Calculated properties

formula  system  theory  remark  result
polar orthorhombic Pca2₁ HfO2 with an O vacancy at the 180° domain wall on (100)  unflipped tetragonal distortion, zero polar-layer shift across the wall, q = +2, defect at x = 0.25, y = 0.75, z = 0.25 of the nonpolar parent cell, 3-fold O site, areal density 1/(51 Å²) on the wall, wall migration with oxygen remaining in the same tetrahedral hole  PBEsol on r2SCAN+rVV10 geometries  not checked against measurements; the defect changes its form as the wall passes; a layer can be half reversed, so the wall's places are only nominal; the wall slides freely from some places; the fixed cell favours places midway through a step; depends on the cell's width; a well on the path isn't counted; uncorrected for its images' field, which can attract the wall  highest overall climb for the wall to pass the defect (easier direction) 0.886 eV; highest overall climb for the wall to pass the defect (harder direction) 0.893 eV
Sc_Ga–V_N complex at the 180° (21-30) domain wall in wurtzite GaN  stepped IDB* (a kink each 2½ cells), propagating through movement of those kinks, net defect charge +1, defect coordinates (0.333, 0.667, 0) and (-0.333, 0.333, 0) referred to the cell of the nonpolar parent phase, one defect in each 87 Å² of wall  PBEsol on r2SCAN+rVV10 geometries  not checked against measurements; uncorrected for its images' field, which can attract the wall  highest overall climb for the wall to pass the defect (easier direction) 1.547 eV; highest overall climb for the wall to pass the defect (harder direction) 1.547 eV
magnesium–hafnium pair on the aluminum sublattice at the 180-degree (10-10) domain wall in wurtzite-type AlN  IDB* (zigzag) domain wall, total defect charge q = 0, defect at x, y, z = (0.333, 0.667, 0) and (-0.667, -0.333, 0) in the non-polar parent phase cell, one per 93 Å² of wall area, no bowing or kinks during wall motion  r2SCAN on r2SCAN+rVV10 geometries  not checked against measurements  highest overall climb for the wall to pass the defect (easier direction) 3.254 eV; highest overall climb for the wall to pass the defect (harder direction) 3.315 eV; barrier for the same area of wall without the defect 3.110 eV
V_O–Y_Hf defect associate at the (011) wall between head-to-tail 90° domains in polar Pca2₁ Hf0.5Zr0.5O2  a twin that exchanges b and c, by the operation (a,c,b), cations ordered in planes that alternate along a, charge +1, defect at (0, 0, 0) and (0.25, -0.25, -0.25) of the non-polar parent's cell, 3-fold O site, one defect per 75 Å² of wall, wall moving with oxygen staying in its cation tetrahedron  r2SCAN+rVV10  not checked against measurements; the periodic cell distorts the wall's potential step; the wall slides freely from some places; only estimated from the clean wall's barrier; uncorrected for its images' field, which can attract the wall  highest overall climb for the wall to pass the defect (easier direction) 0.702 eV; highest overall climb for the wall to pass the defect (harder direction) 0.702 eV
substitutional silicon at the Hf site in the 180° polarization domain wall lying on (010) in Pca2_1 HfO2  with the tetragonal pattern kept and the polar layers in register, at -1% biaxial strain across the polar axis, charge 0, defect at (0, 0, 0) of the non-polar parent's cell, one defect per 53 Å² of wall, wall moving with oxygen staying in its cation tetrahedron  r2SCAN on r2SCAN+rVV10 geometries  not checked against measurements; the wall slides freely from some places  highest overall climb for the wall to pass the defect (easier direction) 1.030 eV; highest overall climb for the wall to pass the defect (harder direction) 1.045 eV
La substituting for Hf paired with an O vacancy at the 180° domain wall on (110) in polar orthorhombic (Pca2₁) HfO2  with the tetragonal pattern reversed and the polar layers in register, charge +1, defect at (0, 0, 0) and (0.25, -0.25, 0.25) of the non-polar parent's cell, 3-fold O site, one defect per 73 Å² of wall, wall moving with oxygen crossing the cation plane  LDA on r2SCAN+rVV10 geometries  not checked against measurements; the wall slides freely from some places; depends on the cell's width; uncorrected for its images' field, which can attract the wall  highest overall climb for the wall to pass the defect (easier direction) 1.319 eV; highest overall climb for the wall to pass the defect (harder direction) 1.319 eV
Si substituting for Hf paired with an O vacancy at the 180° domain wall on (010) in polar orthorhombic (Pca2₁) Hf0.5Zr0.5O2  tetragonal distortion pattern retained, polar layers in registry, alternating cation planes along [001], q = 0, defect pair at fractional coordinates (0, 0, 0) and (0.25, -0.25, 0.25) of the nonpolar parent, 3-coordinate O site, 53 Å² of wall per pair, wall migration without oxygen leaving its cation tetrahedron  PBEsol on r2SCAN+rVV10 geometries  not checked against measurements; the defect partly reverses its neighbours; the wall slides freely from some places; only estimated from the clean wall's barrier  highest overall climb for the wall to pass the defect (easier direction) 1.068 eV; highest overall climb for the wall to pass the defect (harder direction) 1.173 eV
vacancy of O at the head-to-tail 90° domain wall on (101) in tetragonal PbTiO3  +2 charge state, defect on the (0.5, 0.5, 0) site of the nonpolar parent phase's unit cell, one defect for every 89 Å² of wall  PBEsol on r2SCAN+rVV10 geometries  not checked against measurements; the periodic cell distorts the wall's potential step; uncorrected for its images' field, which can attract the wall; a lower bound  highest overall climb for the wall to pass the defect (easier direction) 0.194 eV; highest overall climb for the wall to pass the defect (harder direction) 0.459 eV
Al substituting for Hf paired with an O vacancy at the 180° domain wall on (100) in polar orthorhombic (Pca2₁) HfO2  with the tetragonal pattern reversed and the polar layers in register, charge +1, defect at (0, 0, 0) and (0.25, -0.25, 0.25) of the non-polar parent's cell, 3-fold O site, one defect per 51 Å² of wall, wall moving with oxygen crossing the cation plane  r2SCAN+rVV10  not checked against measurements; the defect changes its form as the wall passes; a layer can be half reversed, so the wall's places are only nominal; the wall slides freely from some places; uncorrected for its images' field, which can attract the wall  highest overall climb for the wall to pass the defect (easier direction) 1.152 eV; highest overall climb for the wall to pass the defect (harder direction) 1.363 eV
polar orthorhombic Pca2₁ ZrO2 with an O vacancy at the 180° domain wall on (100)  unflipped tetragonal distortion, zero polar-layer shift across the wall, q = +2, defect at x = 0.25, y = 0.75, z = 0.25 of the nonpolar parent cell, 3-fold O site, areal density 1/(51 Å²) on the wall, wall migration with oxygen remaining in the same tetrahedral hole  PBEsol on r2SCAN+rVV10 geometries  not checked against measurements; the defect changes its form as the wall passes; a layer can be half reversed, so the wall's places are only nominal; the wall slides freely from some places; the fixed cell favours places midway through a step; depends on the cell's width; uncorrected for its images' field, which can attract the wall  highest overall climb for the wall to pass the defect (easier direction) 0.693 eV; highest overall climb for the wall to pass the defect (harder direction) 0.701 eV
substitutional yttrium at the Hf site in the 180° polarization domain wall lying on (010) in Pca2_1 HfO2  defect at (0, 0, 0) of the nonpolar prototype cell, charge state -1, one per 53 Å² of a wall that preserves the tetragonal pattern and polar-layer registry and moves with each O staying in its cation tetrahedron  PBEsol on r2SCAN+rVV10 geometries  not checked against measurements; a well on the path isn't counted; uncorrected for its images' field, which can attract the wall  highest overall climb for the wall to pass the defect (easier direction) 0.401 eV; highest overall climb for the wall to pass the defect (harder direction) 0.426 eV
substitutional hydrogen at the O site in the 180° polarization domain wall lying on (100) in Pca2_1 HfO2  with the tetragonal pattern reversed and the polar layers in register, charge +1, defect at (0.25, 0.75, 0.25) of the non-polar parent's cell, 3-fold O site, one defect per 51 Å² of wall, wall moving with oxygen crossing the cation plane  PBEsol on r2SCAN+rVV10 geometries  not checked against measurements; the wall slides freely from some places; uncorrected for its images' field, which can attract the wall  highest overall climb for the wall to pass the defect (easier direction) 0.508 eV; highest overall climb for the wall to pass the defect (harder direction) 0.519 eV